{"formula": "CoNiCu4Al4", "sg": "Cm", "case": "at 1.5 GPa", "xc": "DFT (r2SCAN)", "longest Al–X distance (X = first-shell neighbor) [Å]": 3.015, "volume change [%]": -1.062}
{"formula": "InAl7N2P6", "sg": "Pmm2", "xc": "DFT (r2SCAN)", "longest Al–X distance (X = first-shell neighbor) [Å]": 2.398}